Within r2SCAN meta-GGA, orthorhombic GdPt (space group Pnma) is found to have a plasma frequency of 3.62 eV, a rms Fermi velocity of 4.64 ×10⁵ m/s, a resistivity times mean free path of 18.5 ×10⁻¹⁶ Ω m², a lowest plasma frequency of 3.22 eV, a highest plasma frequency of 3.84 eV and a resistivity times mean free path along best axis of 16.1 ×10⁻¹⁶ Ω m².